First-principles data

* wurtzite ClCu: DD-r2SCANH with spin-orbit coupling excess of the least direct gap over the band gap by DD-r2SCANH 0.00 eV
* Ti2NS2 [P-3m1]: vdW-DF-cx formation energy -1.57 eV per atom
* Ge4La2PdRh3 [No. 115]: r2SCAN with the coupling to phonons Sommerfeld coefficient γ in r2SCAN 41.11 mJ/(mol K²)
* CrLu2O12Th3 [No. 111]: r²SCAN shear modulus 57 GPa, Young's modulus 155 GPa
* Pd5RbSb3 [No. 63]: r²SCAN computed band gap 0.00 eV
* RbNaNb2Se4 [P-3m1]: r2SCAN+rVV10 electron mass in the lightest direction 0.56 mₑ, electron mass in the heaviest direction 1.50 mₑ, electrons' distance to the next band at their edge 0.57 eV, electrons' least distance to the next band, among the states near their edge 0.34 eV, distance from the electrons' edge to the other spin's 0.00 eV, hole mass in the lightest direction 0.45 mₑ
* GeMnRu2 [No. 225], j: 0.3, double counting: fixed, bands: r2scan, kelvin: 600: r2SCAN+DMFT at 600 K with J = 0.3 eV and a fixed double counting resistivity's change with a tenth of the assumed scattering rate 29 %, paramagnet's electronic thermal conductivity at 600 K by DMFT 10.0 W/(m K)
* ScTaCN [P4/mmm]: r²SCAN volume 11.1 Å³ per atom
* CeN2Ti [No. 12]: r2SCAN+DMFT at 600 K with no U on the anions and no 4f levels on trivalent Ce absorption coefficient at 5000 nm by DMFT 24.7 per μm, daylight transmittance of a metal's 10 nm film by DMFT 46 %, paramagnet's gap in DMFT's optics 0.0 eV, weight of the conductivity under 0.5 eV by DMFT, as a share of the bands' 95 %, reflectance at 5000 nm by DMFT 86 %, solar absorptance of a flat surface by DMFT 62 %
* AuH3K [No. 65]: r2SCAN+rVV10 volume 14.1 Å³ per atom
* As4BrCl4Ga4Ge2H5 [No. 156]: r2SCAN with independent particles and HSE06's gap, at long wavelengths long-wave birefringence by independent particles 0.422, long-wave refractive index by independent particles 2.38
* O6Pt2Ti [No. 10], (1 0 0)-oriented surface: r²SCAN (remark: may be polar) surface energy 0.60 J/m²
* BaC2O5 [No. 7], gap: HSE06, wavelength: 266, thickness: 500: r²SCAN computed Kane energy of the transition across the least direct gap 0.01 eV
* WMoGe2As2 [Cm], temperature: 300: HSE06 (remark: without scattering by electrons) lattice thermal conductivity in its best direction at 300 K by the Boltzmann equation in HSE06 21.97 W/(m K), mean lattice thermal conductivity with one isotope of each element at 300 K by the Boltzmann equation in HSE06 22.54 W/(m K), lattice thermal conductivity along a at 300 K by the Boltzmann equation in HSE06 21.69 W/(m K), lattice thermal conductivity along b at 300 K by the Boltzmann equation in HSE06 21.97 W/(m K), lattice thermal conductivity along c at 300 K by the Boltzmann equation in HSE06 20.17 W/(m K)
* α-CuMoO4 [P-1], temperature: 300: HSE06 share of the heat-carrying phonons' scattering that is by four-phonon collisions at 300 K by the Boltzmann equation in HSE06 30.7 %, free path beyond which half of the heat is carried at 300 K by the Boltzmann equation in HSE06 9.8 nm
* Al2RuZr6 [No. 189]: r²SCAN formation energy -0.40 eV per atom